DFT results

CdBaLi4 (P-3m1) was studied in r2SCAN+rVV10, where its total magnetic moment per atom equals 0.00 μB/atom. Within HSE06, Tl2SiF6 (Fm-3m) is found to have a calculated minimum vertical gap between the valence and conduction bands of 6.12 eV. Within r²SCAN, KZn2F5 (Cmmm) is found to have a formation energy of -2.71 eV atom⁻¹. Within r²SCAN, OsNb3 (P4/mmm) is found to have a formation energy of -0.28 eV atom⁻¹.